DFT results

| Compound | Space group | Case | Theory | Substitution energy [eV] |
|---|---|---|---|---|
| Sc3Cu2Zn3 | P-62m | Ga substituting for Zn, 1 in 9 | HSE06 | -0.7 |